## Ti4Pd4Zn in I4/mmm, (001) surface, 7.6 Å film
DFT-r2SCAN results
electron work function: 4.08 eV

## YSeF (yttrium fluoroselenide) in P6_3/mmc, No. 194
DFT-HSE06 results
theoretical maximum bandgap in the neighbourhood of the Fermi energy: 2.764 eV
theoretical gap between the highest occupied and lowest unoccupied levels: 2.764 eV

## BaIr2Sn2 in I4/mmm, No. 139, (100) slab, 6.7 Å slab
DFT-r2SCAN results
remark: doubtful: it includes the strain energy of another functional's geometry
specific surface energy: 1.09 J m⁻²

## GaAl3AsSb3 in Amm2, No. 38, neutral interstitial antimony, 32 atoms/cell
DFT (LDA) results
theoretical gap between the highest occupied and lowest unoccupied levels: 0.000 eV

## LaAu2Ag2 in I4/mmm, No. 139, (101) slab, 11.5 Å slab
N12 results
electron work function: 3.87 eV

## YPt2B in P3_212, No. 153, substitutional aluminum on the platinum site, sublattice concentration 1/18
DFT-r2SCAN results
theoretical gap between the highest occupied and lowest unoccupied levels: 0.000 eV

## MgLaAgSi2 in I-4m2, No. 119, neutral silver-on-lanthanum antisite, pure-element reservoirs, 25-atom supercell
DFT-r2SCAN results
defect formation enthalpy ΔH_f: 3.65 eV

## MgBi2Te4 in R-3m
rVV10 results
hole effective mass m_h* harmonically averaged over directions: 0.198 m_0
G_H: 18.57 GPa
Young's modulus (Voigt–Reuss–Hill average): 47.39 GPa
C11: 65.60 GPa
C12: 23.99 GPa

## Nb2PtAl3 in P6_3/mmc, No. 194, (10-10) slab, 4.5 Å slab
r2SCAN+SOC results
remark: doubtful: it includes the strain energy of another functional's geometry
specific surface energy: 2.15 J m⁻²

## TiSnPtSe6 in P312, sheet, 1 layer
r2SCAN+rVV10 results
ionisation energy: 5.93 eV

## NbIr in P4/mmm, No. 123, substitutional lutetium on the niobium site, 6.25% Lu substitution
v2-sregTM results
density of electronic states g(E) within roughly 0.4 eV on either side of the Fermi level: 0.827 states/eV per atom

## Hf2PtGe2 in C2/m, No. 12
HSEsol results
density of electronic states g(E) within roughly 0.4 eV on either side of the Fermi level: 0.285 states/eV per atom

## Cu2GeS3 (copper germanium sulfide) in Imm2, No. 44, substitutional indium on the germanium site, sublattice concentration 1/5
DFT (LDA) results
density of electronic states g(E) within roughly 0.4 eV on either side of the Fermi level: 0.239 states/eV per atom

## ScZrSnC in P6_3mc, No. 186, (11-20) slab, 5.0 Å slab
DFT-HSE06 results
remark: doubtful: it includes the strain energy of another functional's geometry
specific surface energy: 1.92 J m⁻²

## La2ScRh4Ge3 in C222, No. 21, substitutional antimony on the germanium site (8-fold site), sublattice concentration 1/9
DFT-r2SCAN results
density of electronic states g(E) within roughly 0.4 eV on either side of the Fermi level: 0.549 states/eV per atom

## scheelite-type ScVO4 in I41/a, (001) surface, 10.6 Å film
DFT-HSE06 results
ionisation energy: 8.93 eV